Computed values

Task: estimate the r2SCAN+U result for BeVSi2O6 (space group C2/c).
Answer: Si–O nearest-neighbor distance 1.61 angstrom, Be–O nearest-neighbor distance 1.63 angstrom and V–O nearest-neighbor distance 2.11 angstrom

Q: What does r2SCAN+rVV10 give for SbKr3F11 (space group P-1)?
A: The Kr–F nearest-neighbor distance is 1.81 angstrom and the Sb–F nearest-neighbor distance is 1.89 angstrom.

Task: estimate the r2SCAN meta-GGA result for LaIrZnGe2 (space group I-4m2).
Answer: Ir–Ge nearest-neighbor distance 2.51 angstrom, Zn–Ge nearest-neighbor distance 2.51 angstrom and La–Ge nearest-neighbor distance 3.24 angstrom

Task: estimate the r2SCAN meta-GGA result for CaEuAu2In4 (space group Amm2).
Answer: Au–In nearest-neighbor distance 2.84 angstrom, Ca–Au nearest-neighbor distance 3.15 angstrom and Eu–Au nearest-neighbor distance 3.16 angstrom

Q: What does r2SCAN meta-GGA give for Zr8Ru3Zn (space group P4/mmm)?
A: The Zr–Ru nearest-neighbor distance is 2.83 angstrom and the Zr–Zn nearest-neighbor distance is 2.93 angstrom.

Q: What does r2SCAN meta-GGA give for LaIr2Zn2 (space group P4/mmm)?
A: The Ir–Ir nearest-neighbor distance is 2.53 angstrom, the Ir–Zn nearest-neighbor distance is 2.57 angstrom and the La–Ir nearest-neighbor distance is 3.16 angstrom.

Q: What does r2SCAN meta-GGA give for BaPd(PO4)2 (space group R-3)?
A: The P–O nearest-neighbor distance is 1.52 angstrom, the Pd–O nearest-neighbor distance is 1.99 angstrom and the Ba–O nearest-neighbor distance is 2.84 angstrom.

Q: What does r2SCAN+U give for Ba2PaPuO6 (space group P21/c)?
A: The Pa–O nearest-neighbor distance is 2.18 angstrom, the Pu–O nearest-neighbor distance is 2.34 angstrom and the Ba–O nearest-neighbor distance is 2.68 angstrom.

Q: What does r2SCAN meta-GGA give for ThRhP (space group P63/mmc)?
A: The Rh–P nearest-neighbor distance is 2.42 angstrom and the Th–Rh nearest-neighbor distance is 3.10 angstrom.

Task: estimate the r2SCAN+rVV10 result for alpha-thallium(I) tellurite (space group Pban).
Answer: Te–O nearest-neighbor distance 1.88 angstrom and Tl–O nearest-neighbor distance 2.50 angstrom

Task: estimate the r2SCAN+rVV10 result for Ba2CePaS6 (space group P21/c).
Answer: Pa–S nearest-neighbor distance 2.63 angstrom, Ce–S nearest-neighbor distance 2.80 angstrom and Ba–S nearest-neighbor distance 3.14 angstrom

Q: What does r2SCAN+U+rVV10 give for manganese(II) molybdate (MnMoO4) (space group I-4)?
A: The Mo–O nearest-neighbor distance is 1.76 angstrom and the Mn–O nearest-neighbor distance is 2.00 angstrom.